First-principles data

- I-42d CuGaS2(110) on P-4m2 Si3Ge(112) [diamond structure (110)]: r²SCAN+rVV10 interface dipole -0.05 eV
- Al<sub>2</sub>O<sub>3</sub>(100) (C2/m) deposited on NbBO<sub>4</sub>(110) (I4<sub>1</sub>/amd): r²SCAN+rVV10 interface dipole -0.26 eV
- Cmcm YSi(001) on I-43d Sc4C3(110): r²SCAN+rVV10 interface dipole 0.02 eV
- Sc<sub>4</sub>C<sub>3</sub>(100) (I-43d) deposited on HfZrO<sub>4</sub>(001) (P-1) [baddeleyite (001)]: r²SCAN+rVV10 interface dipole -1.40 eV